gaseous Pd(C9H5F5NO)2 (C9H5F5NO has SMILES [O-]C(=Cc1ccccn1)C(F)(F)C(F)(F)F), from the crystal with space group P21/c, 2 formula units per primitive cell by rev-vdW-DF2 → permanent dipole moment 1.28 D, mean Pd–O bond distance 1.990 Å, mean Pd–N bond distance 2.054 Å
gaseous RuH(Me-amd)(CO)2, Me-amd: N,N'-dimethylacetamidinate by ωB97X-V → total dipole moment 4.01 D
an isolated pair of neutral Tc and Lu atoms, lowest electronic state found, positive if the Lu end is positive by scalar-relativistic r2SCAN → net electric dipole at a pair distance of 0.35 Å -0.96 D, net electric dipole at a pair distance of 0.4 Å -0.26 D, net electric dipole at a pair distance of 0.45 Å -5.67 D, net electric dipole at a pair distance of 0.5 Å -2.45 D, net electric dipole at a pair distance of 0.6 Å -0.22 D, net electric dipole at a pair distance of 0.7 Å 0.21 D
gaseous FeOF, name: fluorooxoiron by ωB97M-V without VV10//ωB97X-D3(BJ) (remark: a ground state's spin is unsure) → permanent dipole moment 0.62 D
an isolated pair of neutral Ba and Ta atoms, lowest electronic state found, positive if the Ta end is positive by scalar-relativistic r2SCAN → net electric dipole at a pair distance of 0.9 Å -5.82 D, net electric dipole at a pair distance of 1 Å -4.71 D, net electric dipole at a pair distance of 1.1 Å -3.36 D, net electric dipole at a pair distance of 1.2 Å -1.55 D, net electric dipole at a pair distance of 1.3 Å -0.87 D, net electric dipole at a pair distance of 1.4 Å -1.11 D
gaseous CHFClBr, name: bromochlorofluoromethane by ωB97M-V without VV10//ωB97X-D3(BJ) → permanent dipole moment 1.20 D, static isotropic electronic polarizability α_iso 7.65 Å^3
gaseous ScF3, name: scandium trifluoride by ωB97M-V without VV10//ωB97X-D3(BJ) → permanent dipole moment 0.00 D
gaseous Al(CH3CH(CH3)O)(CH3O)(CH3) by ωB97X-D3(BJ) → total dipole moment 1.53 D
isolated neutral Ni–Pd atom pair, μ < 0 if Pd is δ−, lowest-energy electronic solution found by scalar-relativistic r2SCAN → net electric dipole at a pair distance of 1.3 Å 1.43 D, net electric dipole at a pair distance of 1.4 Å 1.09 D, net electric dipole at a pair distance of 1.5 Å 0.45 D, net electric dipole at a pair distance of 1.6 Å 0.46 D, net electric dipole at a pair distance of 1.8 Å 0.37 D, net electric dipole at a pair distance of 2 Å 0.27 D
isolated neutral Al–Tl atom pair, μ < 0 if Tl is δ−, lowest-energy electronic solution found by scalar-relativistic r2SCAN → net electric dipole at a pair distance of 1.2 Å 0.08 D, net electric dipole at a pair distance of 1.3 Å 0.19 D, net electric dipole at a pair distance of 1.4 Å 0.25 D, net electric dipole at a pair distance of 1.5 Å 0.30 D, net electric dipole at a pair distance of 1.6 Å 0.31 D, net electric dipole at a pair distance of 1.8 Å 0.31 D
gaseous [MoO2Cl2]2 by PBE0-D3(BJ) → dipole moment μ 0.00 D, energy of the highest occupied molecular orbital -9.86 eV, calculated E_gap (HOMO-LUMO) 5.91 eV, ZPVE 51.3 kJ mol⁻¹, S° at T = 298 K 509 J/(mol K), harmonic vibrational frequency of the most intense IR band 1007 cm-1
gaseous SnH3Cl, name: chlorotrihydridotin by ωB97M-V without VV10//ωB97X-D3(BJ) → permanent dipole moment 2.48 D